First-principles data

Bi-I(11-20) slab, 6.9 Å thick by WC → ionization potential 4.47 eV
InGaNAs(11-20) slab (No. 156), 5.3 Å thick by DFT-LDA → ionization potential 4.88 eV
MgCd2Te3(11-20) slab (No. 156), 7.0 Å thick by HSE06@PBE → ionization potential 5.87 eV
ordered Sb2Se1.5Te1.5 (No. 8), 2D sheet, 3 monolayers by r2SCAN+rVV10 (remark: doubtful) → ionization potential 4.62 eV
strontianite (SrCO3) (No. 62), (001) slab, 12.8 Å thick by GGA-PBE → ionization potential 4.49 eV
ordered ZrNCl0.75I0.25, 2D sheet by r2SCAN+D3(BJ)-ATM (remark: doubtful) → ionization potential 6.83 eV
Li4OI2, neutral vacant I site (VI) in a sheet, 28 atoms/cell by GGA-PBEsol (remark: doubtful) → ionization potential 2.80 eV
AlN(110) slab (No. 216), 12.4 Å thick by BLYP → ionization potential 5.28 eV [observed: AlN (P63mc): ionisation energy = 9.5 eV (air-exposed epitaxial film, unchanged after sputter and anneal, synchrotron ARUPS)]